Simulation summary

DFT-PBEsol gives the (10-10) surface of wurtzite BeO (P63mc) (18.7 Å film) a nearest-neighbor distance averaged over all atoms of 1.616 Å, a geometric slab thickness excluding atomic radii of 17.05 Å and a shortest interatomic contact of 1.502 Å.